DFT results

* bare ruthenium(0001), Co(CO)3(NO) adsorbed, 1.01 nm² cell, gas at 10 Pa: transition-state theory on optB88-vdW//r2SCAN+rVV10 (remark: not checked against measurements) base-10 logarithm of the equilibrium fractional coverage of the intact adsorbate at 250 °C, without reactions 0.0